Calculated properties

At the r2SCAN+rVV10 level, W(110) + 0.5 ML O (2×1, 3-fold hollow) + 10.6 Cl(ads) per nm² (simulation cell with a 1.13 nm² cross-section parallel to the surface) (remark: a rebuilt layer, which a real surface needn't reach; from a provisional projection) shows an arithmetic mean of the Cl-W ICOHP over added Cl atoms bonded to 1 W of -4.70 eV and an avg. Cl-W bond order from ICOBI, added Cl on 1 W of 0.85.